We ran DFT-r2SCAN on amorphous TiAl (remark: a learned potential made the glass; some cells are partly ordered) and found that its DC electrical resistivity at 300 K in the Kubo–Greenwood formalism is 213 uOhm cm.